Crystal	Symmetry	Theory	Remark	Spin moment at the Tb site [μ_B]	experiment
hcp Tb	P63/mmc	optB86b-vdW	4f moments left out	0.00	ordered moment = 9.5 μB (hcp, for Tb, neutron diffraction)